DFT results

crystal; symmetry; method; result
NpCdCl6; C2/m; r2SCAN+rVV10; "exfoliation energy per unit area 12.7 meV Å⁻²; energy of exfoliation 63 meV/atom; ionization potential (IP) of the isolated layer 7.46 eV; χ (monolayer) 5.69 eV"
YCeO2I2; P4mm; r2SCAN+rVV10; "exfoliation energy per unit area 16.1 meV Å⁻²; energy of exfoliation 43 meV/atom; work function difference ΔΦ between the two faces of the monolayer 0.23 eV; overall nucleus-to-nucleus thickness of the 2D sheet 6.05 Å; relaxation strain of the exfoliated layer 0.0 %"